DFT results

Within SevenNet-l3i5 (machine-learned potential), WGe2 (tungsten digermanide) in I4/mmm, No. 139 (-1% biaxial strain in the (001) plane) is found to have an energy relative to the unstrained structure of 3.376 meV/atom and a half-trace of the in-plane stress tensor (compression negative) of -3.626 GPa.

GaBNP in P3m1, No. 156 (-4.5% biaxial strain in the (10-10) plane) was studied in DFT-PBEsol, where its energy relative to the unstrained structure equals 69.69 meV/atom and its half-trace of the in-plane stress tensor (compression negative) equals -22.29 GPa.

SrGeF6 in Fm-3m (+1.2% biaxial strain in the (111) plane) was studied in rev-vdW-DF2, where its energy relative to the unstrained structure equals 0.459 meV/atom and its half-trace of the in-plane stress tensor (compression negative) equals 0.403 GPa.

BaTeSe2 in P4mm, No. 99 (-2% biaxial strain in the (001) plane) was studied in DFT-PBEsol, where its energy relative to the unstrained structure equals 11.55 meV/atom and its half-trace of the in-plane stress tensor (compression negative) equals -3.157 GPa.

MgLaCuP2 in P3m1 (-1.6% biaxial strain in the (11-20) plane) was studied in PBEsol+D3(BJ), where its energy relative to the unstrained structure equals 5.687 meV/atom and its half-trace of the in-plane stress tensor (compression negative) equals -2.983 GPa.

Ag5Sn in P-62m, No. 189 (-2% biaxial strain in the (0001) plane) was studied in DFT-PBEsol (remark: doubtful), where its energy relative to the unstrained structure equals 9.217 meV/atom.

Within DFT-PBEsol, c-boron nitride (+3.6% uniaxial strain along [001], other dimensions held) is found to have an energy relative to the unstrained structure of 17.34 meV/atom and an axial stress under uniaxial loading (tensile positive) of 27.52 GPa.

BSi2As in I-42d, No. 122 (-0.5% biaxial strain in the (100) plane) was studied in MACE-MPA-0 (machine-learned potential), where its energy relative to the unstrained structure equals 0.317 meV/atom and its half-trace of the in-plane stress tensor (compression negative) equals -0.626 GPa.

Ba2In2O5 in Ima2 (+2.4% uniaxial strain along [100]) was studied in DFT (r2SCAN), where its energy relative to the unstrained structure equals 2.685 meV/atom and its axial stress under uniaxial loading (tensile positive) equals 2.119 GPa.

MgHfN2 in R-3m, No. 166 (-1.5% uniaxial strain along [0001]) was studied in rVV10, where its energy relative to the unstrained structure equals 2.993 meV/atom and its axial stress under uniaxial loading (tensile positive) equals -5.138 GPa.

AlB3P4 in Cm, No. 8 (+1.6% biaxial strain in the (010) plane, other dimensions held) was studied in DFT-PBEsol, where its energy relative to the unstrained structure equals 7.570 meV/atom and its half-trace of the in-plane stress tensor (compression negative) equals 5.448 GPa.

Within MACE-MPA-0 (machine-learned potential), Mn2Co3Al in Cmmm, No. 65 (+2.25% biaxial strain in the (100) plane, other dimensions held) is found to have an energy relative to the unstrained structure of 14.19 meV/atom and a half-trace of the in-plane stress tensor (compression negative) of 8.148 GPa.

NbPtCu4 in F-43m, No. 216 (-1.6% biaxial strain in the (110) plane) was studied in MACE-MPA-0 (machine-learned potential), where its energy relative to the unstrained structure equals 7.000 meV/atom and its half-trace of the in-plane stress tensor (compression negative) equals -5.550 GPa.

Within PET-MAD-S 1.6 (machine-learned potential), KAuSe2 in P4/mbm, No. 127 (-2% biaxial strain in the (100) plane) is found to have an energy relative to the unstrained structure of 4.546 meV/atom and a half-trace of the in-plane stress tensor (compression negative) of -1.357 GPa.

Sr2AgAuO4 in C2/m, No. 12 (+1% biaxial strain in the (100) plane, other dimensions held) was studied in DFT (r2SCAN), where its energy relative to the unstrained structure equals 1.832 meV/atom and its half-trace of the in-plane stress tensor (compression negative) equals 1.847 GPa.

Within DFT (r2SCAN), B3 magnesium telluride (+1.2% uniaxial strain along [110]) is found to have an energy relative to the unstrained structure of 0.570 meV/atom and an axial stress under uniaxial loading (tensile positive) of 0.452 GPa.

LaSc3S4 in Pm-3m, No. 221 (+1.5% biaxial strain in the (001) plane, other dimensions held) was studied in MACE-MPA-0 (machine-learned potential), where its energy relative to the unstrained structure equals 5.977 meV/atom and its half-trace of the in-plane stress tensor (compression negative) equals 3.016 GPa.

Within DFT-PBEsol, AuLiCuPSe4 in I-4, No. 82 (+0.5% uniaxial strain along [001]) is found to have an energy relative to the unstrained structure of 0.046 meV/atom and an axial stress under uniaxial loading (tensile positive) of 0.136 GPa.

alpha-MgCl2 in R-3m (+3.6% shear strain between [1-100] and [11-20]) was studied in r²SCAN+D3(BJ), where its energy relative to the unstrained structure equals 2.594 meV/atom and its shear stress τ equals 1.045 GPa.

Within GFN1-xTB (tight binding), GaAl2As3 in P3m1, No. 156 (+1.6% biaxial strain in the (11-20) plane) is found to have an energy relative to the unstrained structure of 4.151 meV/atom and a half-trace of the in-plane stress tensor (compression negative) of 1.827 GPa.

Within DFT-PBEsol, In3AlAs4 in P3m1 (-0.75% biaxial strain in the (0001) plane) is found to have an energy relative to the unstrained structure of 1.195 meV/atom and a half-trace of the in-plane stress tensor (compression negative) of -0.965 GPa.

Within SevenNet-0 (machine-learned potential), CaAl2O4 (monocalcium aluminate) in P2_1/m, No. 11 (+0.8% biaxial strain in the (001) plane) is found to have an energy relative to the unstrained structure of 1.441 meV/atom and a half-trace of the in-plane stress tensor (compression negative) of 2.675 GPa.

Within DFT-PBEsol, Sn2Ge3S2Te3 in Cm, No. 8 (+0.5% uniaxial strain along [100]) is found to have an energy relative to the unstrained structure of 0.084 meV/atom and an axial stress under uniaxial loading (tensile positive) of 0.211 GPa.

Within DFT (r2SCAN), Cs2AuCl in Cmcm, No. 63 (+1.2% biaxial strain in the (001) plane) is found to have an energy relative to the unstrained structure of 0.786 meV/atom and a half-trace of the in-plane stress tensor (compression negative) of 0.246 GPa.